Calculated properties

Task: estimate the r2SCAN ΔSCF on r2SCAN+rVV10 geometries result for a C atom (in C4H9O; bonded to 3 H and C) of reacted butanal (turned into C4H9O (with H from the slab, on Ru)) on Ru(0001), with a full layer of H in fcc hollows (coverage 0.99 per nm²) (remark: not checked against measurements; other products may be lower).
Answer: initial-state part of the C 1s shift (relative to C bonded to 3 H and C in gaseous butanal, after adding the adsorbate-free surface's work function) 0.35 eV